Simulation summary

monoclinic Ga2O3, Ge–Ca complex (GeGa–CaGa), charge +1, spin 1/2, on the Ga site with 4 O at a mean 1.84 Å and the Ga site with 6 O at a mean 2.00 Å, about C1 symmetry, nucleus: Ca with 6 O at 2.18 to 2.31 Å, part of the defect, 2.31 Å from the atom with the most spin; HSE; ⁴³Ca nuclear quadrupole coupling constant -3.44 MHz; EFG asymmetry parameter η 0.31; spin density integrated over the atom's Voronoi cell -0.001 electrons; s-orbital spin population in the atom's PAW sphere -0.001 electrons; d-orbital spin population in the atom's PAW sphere -0.001 electrons
m-ZrO2, Ca substituting for Zr (CaZr), charge -1, spin 1/2, about C1 symmetry, nucleus: Ca with 7 O at 2.21 to 2.42 Å, part of the defect, 2.28 Å from the atom with the most spin; DD-PBE0 on HSE06 geometries (remark: this charge is never the stable one); ⁴³Ca nuclear quadrupole coupling constant -1.55 MHz; spin density integrated over the atom's Voronoi cell -0.003 electrons
wurtzite AlN [P63mc], Ca–Ca complex (CaAl–CaAl), charge +1, spin 3/2, about C1 symmetry, nucleus: Ca with 5 N at 2.16 to 2.73 Å, part of the defect, 2.28 Å from the atom with the most spin; PBEsol on HSE06 geometries (remark: the ground state is unsure); ⁴³Ca nuclear quadrupole coupling constant 3.28 MHz; spin density integrated over the atom's Voronoi cell 0.065 electrons
monoclinic HfO2 [P21/c], N–Ca complex (NO–CaHf), charge +2, spin 1/2, on the O site with 3 Hf at a mean 2.08 Å, about C1 symmetry, nucleus: Ca with 6 O at 2.11 to 2.32 Å and 1 N at 2.49 Å, part of the defect, 2.49 Å from the atom with the most spin; PBEsol on HSE06 geometries; ⁴³Ca nuclear quadrupole coupling constant -6.21 MHz; spin density integrated over the atom's Voronoi cell 0.003 electrons